Calculated properties

r2SCAN predicts that TiCoRhGe in F-43m has a bulk modulus of 200 GPa.
r2SCAN gives IrNbV2 in P4_2/mmc an electrons per atom (filled shells, Nb 4d) of 4.4, a band centre from the Fermi level (filled shells, Nb 4d) of -2.76 eV, an electrons per atom (filled shells, V 3d) of 3.9, a band centre from the Fermi level (filled shells, V 3d) of -1.82 eV, an electrons per atom (filled shells, Ir 5d) of 7.8 and a band centre from the Fermi level (filled shells, Ir 5d) of -3.85 eV.
r2SCAN+rVV10 predicts that La3P4Y in Cmmm has an electrons per atom (filled shells, La 5d) of 1.9, an electrons per atom (filled shells, La 4f) of 0.2, a band centre from the Fermi level (filled shells, La 4f) of -1.22 eV, an electrons per atom (filled shells, Y 4d) of 1.8, an electrons per atom (filled shells, P 3p) of 4.0 and a band centre from the Fermi level (filled shells, P 3p) of -1.63 eV.
r2SCAN+rVV10 gives ErSc2In3Se6 in C2/m (remark: 4f levels left out) an energy above hull of 39 meV/atom and a density of 5.77 g/cm³.
r2SCAN predicts that AgIn3La3Pt2 in P-62m has a permittivity at 633 nm (ε1) of -5.3 and a permittivity at 633 nm (ε2) of 15.
r2SCAN predicts that CaO3Si in P2_1/c has a distance to the next valence band of 0.00 eV.
r2SCAN+rVV10 gives AsPtSe4 in C2/m an elastic constant (C11) of 41.3 GPa, an elastic constant (C12) of 23.4 GPa, an elastic constant (C13) of 31.3 GPa, an elastic constant (C22) of 129 GPa, an elastic constant (C23) of 42.6 GPa and an elastic constant (C33) of 79.9 GPa.
r2SCAN gives Pt4Y11Zn9 in Cmmm an energy of formation of -0.69 eV/atom.